Formula & Space group & Theory & Remark & Energy of mixing ΔE_mix (reference states: Rb2WCl6 and K2WCl6, both in space group Fm-3m) [meV per atom] \\
\hline
WRbKCl6 & F-43m, #216 & DFT (LDA) & doubtful: the cell and its end members may not have kept one structure & 0.897 \\